DFT (r2SCAN) run on amorphous In-Ga-Zn oxide (In:Ga:Zn = 2:1:2), Ga atom (bonded to 4 O; 3.65 Å from the defect) at interstitial H (charge -1; as H on metal; nearest metals Ga at 1.7 Å, In at 1.8 Å, Zn at 3.0 Å, In at 3.0 Å and Zn at 3.1 Å) (remark: not checked against measurements; a learned potential made the glass; usually not the lowest form at this charge; includes a lasting rearrangement of the glass; without the cell's charged background, about 0.2 eV higher per unit of positive charge; with the core hole its sign may differ) finished: initial-state gallium 1s core-electron binding energy minus its mean value in the film without defects = -0.41 eV, Ga 1s binding energy shift in the initial-state approximation, relative to the same atom without the defect = 0.21 eV
DFT (r2SCAN) run on amorphous form of Ga2O3, Ga atom (bonded to 5 O; 3.77 Å from the defect) at an O vacancy holding one H (charge -1; as H on metal; the missing O was bonded to 3 Ga; nearest metals Ga at 1.7 Å, Ga at 1.9 Å, Ga at 2.1 Å, Ga at 3.1 Å and Ga at 3.3 Å) (remark: not checked against measurements; a learned potential made the glass; metals trap two of the electrons; includes a lasting rearrangement of the glass; without the cell's charged background, about 0.2 eV higher per unit of positive charge; with the core hole its sign may differ) finished: initial-state gallium 1s core-electron binding energy minus its mean value in the film without defects = 0.42 eV, Ga 1s binding energy shift in the initial-state approximation, relative to the same atom without the defect = 0.04 eV
DFT (r2SCAN) run on low-density a-InGaZnO4 model with ρ = 5.53 g·cm⁻³, Ga atom (bonded to 4 O; to 5 O without the defect; 2.07 Å from the defect) at an O vacancy with one H 4.3 Å away (charge +1; as H on metal; the missing O was bonded to 3 Ga and 1 Zn; the metals nearest to the vacant site are Ga at 2.1 Å, Zn at 2.2 Å, Ga at 2.4 Å, Ga at 2.5 Å and Ga at 3.1 Å) (remark: not checked against measurements; a learned potential made the glass; the structure isn't a minimum in HSE06; without the cell's charged background, about 0.2 eV higher per unit of positive charge; with the core hole its sign may differ) finished: initial-state gallium 1s core-electron binding energy minus its mean value in the film without defects = 0.42 eV, Ga 1s binding energy shift in the initial-state approximation, relative to the same atom without the defect = 0.52 eV
DFT (r2SCAN) run on amorphous In-Ga oxide (In:Ga = 1:5), Ga atom (bonded to 4 O; 3.23 Å from the defect) at interstitial H (charge -1; as a hydroxyl; nearest metals Ga at 2.3 Å, Ga at 2.7 Å, Ga at 2.7 Å, Ga at 2.7 Å and In at 2.8 Å) (remark: not checked against measurements; a learned potential made the glass; metals trap two of the electrons, and in HSE06 such forms are almost never as stable as charge +1; includes a lasting rearrangement of the glass; without the cell's charged background, about 0.2 eV higher per unit of positive charge; with the core hole its sign may differ) finished: initial-state gallium 1s core-electron binding energy minus its mean value in the film without defects = -0.09 eV, Ga 1s binding energy shift in the initial-state approximation, relative to the same atom without the defect = -0.11 eV
DFT (r2SCAN) run on amorphous InGaZnO_x (In/Ga/Zn molar ratio 1/4/1), Ga atom (bonded to 4 O; 3.19 Å from the defect) at an O vacancy holding one H (charge -1; as H on metal; the missing O was bonded to 2 Ga and 1 Zn; nearest metals Zn at 1.6 Å, Ga at 1.7 Å, Ga at 1.9 Å, Ga at 3.2 Å and Ga at 3.2 Å) (remark: not checked against measurements; a learned potential made the glass; metals trap two of the electrons, and in HSE06 such forms are almost never as stable as charge +1; without the cell's charged background, about 0.2 eV higher per unit of positive charge; with the core hole its sign may differ) finished: initial-state gallium 1s core-electron binding energy minus its mean value in the film without defects = 0.43 eV, Ga 1s binding energy shift in the initial-state approximation, relative to the same atom without the defect = -0.02 eV
DFT (r2SCAN) run on amorphous Ga-Zn oxide (Ga:Zn = 2:1), Ga atom (bonded to 4 O; 3.53 Å from the defect) at interstitial H (charge -1; as H on metal; nearest metals Ga at 1.5 Å, Ga at 2.5 Å, Ga at 2.8 Å, Ga at 3.0 Å and Ga at 3.1 Å) (remark: not checked against measurements; a learned potential made the glass; usually not the lowest form at this charge; without the cell's charged background, about 0.2 eV higher per unit of positive charge; with the core hole its sign may differ) finished: initial-state gallium 1s core-electron binding energy minus its mean value in the film without defects = 0.23 eV, Ga 1s binding energy shift in the initial-state approximation, relative to the same atom without the defect = 0.08 eV
DFT (r2SCAN) run on Ga-Zn-O in the amorphous phase (Ga:Zn at. ratio 1:1), Ga atom (bonded to 4 O; 2.70 Å from the defect) at interstitial H (charge -1; as a hydroxyl; nearest metals Zn at 2.2 Å, Zn at 2.5 Å, Ga at 2.7 Å, Ga at 2.8 Å and Ga at 3.0 Å) (remark: not checked against measurements; a learned potential made the glass; metals trap two of the electrons; without the cell's charged background, about 0.2 eV higher per unit of positive charge; with the core hole its sign may differ) finished: initial-state gallium 1s core-electron binding energy minus its mean value in the film without defects = 0.04 eV, Ga 1s binding energy shift in the initial-state approximation, relative to the same atom without the defect = 0.01 eV
DFT (r2SCAN) run on Ga-Zn-O in the amorphous phase (Ga:Zn at. ratio 5:1), Ga atom (bonded to 4 O; 2.53 Å from the defect) at interstitial H (charge +1; as a hydroxyl; nearest metals Ga at 2.5 Å, Ga at 2.6 Å, Ga at 3.1 Å, Ga at 3.4 Å and Ga at 3.5 Å) (remark: not checked against measurements; a learned potential made the glass; without the cell's charged background, about 0.2 eV higher per unit of positive charge; with the core hole its sign may differ) finished: initial-state gallium 1s core-electron binding energy minus its mean value in the film without defects = 0.43 eV, Ga 1s binding energy shift in the initial-state approximation, relative to the same atom without the defect = 0.75 eV
DFT (r2SCAN) run on amorphous InGaZnO_x (In/Ga/Zn molar ratio 1/2/1), Ga atom (bonded to 4 O; 3.64 Å from the defect) at an O vacancy (charge 0; the missing O was bonded to 1 In and 2 Ga; nearest metals Ga at 1.4 Å, Ga at 1.5 Å, In at 3.3 Å, In at 3.4 Å and Ga at 3.5 Å) (remark: not checked against measurements; a learned potential made the glass; includes a lasting rearrangement of the glass; with the core hole its sign may differ) finished: initial-state gallium 1s core-electron binding energy minus its mean value in the film without defects = 0.10 eV, Ga 1s binding energy shift in the initial-state approximation, relative to the same atom without the defect = -0.12 eV
DFT (r2SCAN) run on In-Ga-O in the amorphous phase (In:Ga at. ratio 1:2), Ga atom (bonded to 5 O; 3.48 Å from the defect) at an O vacancy holding one H (charge -1; as H on metal; the missing O was bonded to 1 In and 3 Ga; nearest metals Ga at 1.7 Å, Ga at 1.9 Å, Ga at 2.2 Å, In at 2.5 Å and Ga at 3.4 Å) (remark: not checked against measurements; a learned potential made the glass; it may ionize in a larger cell; metals trap two of the electrons, and in HSE06 such forms are almost never as stable as charge +1; without the cell's charged background, about 0.2 eV higher per unit of positive charge; with the core hole its sign may differ) finished: initial-state gallium 1s core-electron binding energy minus its mean value in the film without defects = -0.44 eV, Ga 1s binding energy shift in the initial-state approximation, relative to the same atom without the defect = -0.24 eV
DFT (r2SCAN) run on Ga-Zn-O in the amorphous phase (Ga:Zn at. ratio 1:2), Ga atom (with a share of the trapped electrons; neighbours O at 1.86, 1.87 and 1.89 Å; nearest metal Ga at 2.62 Å; 1.69 Å from the defect) at an O vacancy (charge 0; the missing O was bonded to 3 Ga and 1 Zn; nearest metals Ga at 1.6 Å, Ga at 1.7 Å, Ga at 2.1 Å, Zn at 2.4 Å and Ga at 3.1 Å) (remark: not checked against measurements; a learned potential made the glass; with the core hole its sign may differ) finished: initial-state gallium 1s core-electron binding energy minus its mean value in the film without defects = 0.27 eV, Ga 1s binding energy shift in the initial-state approximation, relative to the same atom without the defect = 0.11 eV
DFT (r2SCAN) run on amorphous InGaZnO_x (In/Ga/Zn molar ratio 2/3/1), Ga atom (bonded to 4 O; 3.93 Å from the defect) at an O vacancy holding one H (charge -1; as H on metal; the missing O was bonded to 2 In and 2 Ga; nearest metals In at 1.6 Å, In at 2.1 Å, Ga at 2.2 Å, Ga at 2.3 Å and Zn at 3.4 Å) (remark: not checked against measurements; a learned potential made the glass; metals trap two of the electrons, and in HSE06 such forms are almost never as stable as charge +1; without the cell's charged background, about 0.2 eV higher per unit of positive charge; with the core hole its sign may differ) finished: initial-state gallium 1s core-electron binding energy minus its mean value in the film without defects = -0.03 eV, Ga 1s binding energy shift in the initial-state approximation, relative to the same atom without the defect = -0.08 eV
DFT (r2SCAN) run on amorphous In-Ga-Zn oxide (In:Ga:Zn = 3:2:1), Ga atom (bonded to 4 O; 2.33 Å from the defect) at interstitial H (charge -1; as a hydroxyl; nearest metals Ga at 2.3 Å, Ga at 2.6 Å, Zn at 2.6 Å, Ga at 2.7 Å and In at 2.9 Å) (remark: not checked against measurements; a learned potential made the glass; it may ionize in a larger cell; metals trap two of the electrons, and in HSE06 such forms are almost never as stable as charge +1; without the cell's charged background, about 0.2 eV higher per unit of positive charge; with the core hole its sign may differ) finished: initial-state gallium 1s core-electron binding energy minus its mean value in the film without defects = 0.33 eV, Ga 1s binding energy shift in the initial-state approximation, relative to the same atom without the defect = 0.42 eV